Simulation summary

Compound  Space group  Case  Theory  Surface energy [J m⁻²]
LiGaO2 (001)  P41212, No. 92  8.0 Å thin film  SevenNet-l3i5 (machine-learned potential)  1.28